Calculated properties

Si, Pt_Si–Li_i complex, defect charge -1, Cs point symmetry; DFT-r2SCAN (remark: the ground state's spin is unsure); bond length Li-Pt (at the defect, 64-site cell, one k-point) 2.432 Å; net spin moment 2 μB